Computed values

PBEsol run on Ag2GaInS4 (I-42m) finished: C33 = 89.58 GPa, C44 = 25.66 GPa, νH = 0.372, speed of sound (longitudinal, polycrystalline) = 4.361 km/s, polycrystalline transverse sound velocity = 1.970 km/s, elastic Debye temperature θD = 234.9 K
HSE06 run on ordered AlAs0.8P0.2 (I-4) finished: C33 = 121.1 GPa, C44 = 59.14 GPa, νH = 0.258, empirically estimated Vickers hardness = 6.935 GPa, speed of sound (longitudinal, polycrystalline) = 6.376 km/s, polycrystalline transverse sound velocity = 3.643 km/s
r2SCAN run on Ag2Cl6InNa (R3) finished: C33 = 39.08 GPa, C44 = 10.28 GPa, νH = 0.374, speed of sound (longitudinal, polycrystalline) = 3.471 km/s, polycrystalline transverse sound velocity = 1.556 km/s, elastic Debye temperature θD = 180.6 K
HSE06 run on Al3Co4Si (R3) finished: C33 = 387.3 GPa, C44 = 110.2 GPa, νH = 0.259, speed of sound (longitudinal, polycrystalline) = 7.408 km/s, polycrystalline transverse sound velocity = 4.228 km/s, elastic Debye temperature θD = 623.1 K